Task: estimate the DFT-r2SCAN result for hexagonal Sc₂AsS(10-12) in #194.
Answer: electron work function 3.0 eV

Q: What does r2SCAN+rVV10 give for Hg7Cd24RuTe32 in P-43m?
A: The largest atom-resolved magnetic moment is 2.48 μ_B, the saturation magnetisation μ_0M_s is 0.00 T and the lowest energy among non-FM spin configurations, referenced to FM is -7 meV per magnetic atom.

Task: estimate the a hydrogen-like model (on r2SCAN's band mass) result for W on Cu's site in Cu2HgGeSeS3 in Cm (remark: a hydrogen-like estimate).
Answer: position of the defect's donor level below E_CBM 0.01 eV

Q: What does DFT-r2SCAN give for TaPd12In3 in Cmmm?
A: The bulk elastic modulus is 172 GPa.

Task: estimate the G₀W₀@r2SCAN result for Rb2HfF6 in P-3m1.
Answer: theoretical minimum direct gap minus fundamental gap from G0W0, excluding exciton binding 0.03 eV

Q: What does r2SCAN+rVV10 give for tetragonal Ca₃SnTe₄(111) in #123?
A: The surface energy γ is 0.5 J/m².

Task: estimate the r2SCAN+D4 result for orthorhombic SiSe in #62.
Answer: magnetic moment per atom 0.0 μB per atom

Task: estimate the HSE06+D3 result for a neutral S vacancy in SrPb3S4 in R-3m.
Answer: M_tot(with vacancy) − M_tot(pristine) 0.00 μ_B

Task: estimate the DFT-r2SCAN result for Pd4Cu5Al in P-1.
Answer: V/N 13 Å³ per atom

Q: What does DFT-r2SCAN give for tetragonal Zr₁₆AlSi₇ in #97?
A: The E_form is -0.8 eV per atom.

Task: estimate the DFT-HSE06 result for orthorhombic NaScTiO₄ in #26.
Answer: theoretical band gap 4.3 eV

Task: estimate the r2SCAN+U result for a neutral O vacancy defect in orthorhombic Ni₂FeO₂(BO₃) in #55.
Answer: M_tot(with vacancy) − M_tot(pristine) -2 μ_B

Q: What does DFT-r2SCAN give for an interstitial H atom in orthorhombic ZrGe₂ in #63 (remark: sensitive to the k-mesh)?
A: The binding energy of an extra hydrogen atom to the host lattice is -1.07 eV.

Task: estimate the DFT-r2SCAN result for monoclinic OsAsSe(100) in #14.
Answer: surface energy γ 1.0 J/m²

Q: What does DFT-r2SCAN give for trigonal Gd₂O₂Se in #164?
A: The magnetic moment per atom is 0.0 μB per atom.

Q: What does DFT-r2SCAN give for monoclinic Ti₈V₂₄BC₇ in #6 (without spin polarization)?
A: The V/N is 12 Å³ per atom.